Simulation summary

Q: What does PET-MAD-S 1.6 (machine-learned potential) give for AlGaInP₃ in P3m1 (on the lattice of InGaAlAs3)?
A: The K_0 is 47 GPa.

Q: What does PBEsol give for ordered Ge₀.₉Si₀.₁ in R3m (-1% biaxial strain in the (0001) plane)?
A: The average volume per atom is 22.1 Å³ per atom.

Q: What does LDA give for B2 rhodium aluminide in Pm-3m (at 5 GPa)?
A: The near-Fermi-level density of states (DOS, window half-width ≈ 0.2 eV) is 0.258 states/eV per atom and the average electron speed at the Fermi level is 5.820 10⁵ m/s.

Task: estimate the r2SCAN result for FeVP₂S₆ in C2 (at 1 GPa).
Answer: largest atomic spin magnetic moment 3.263 μB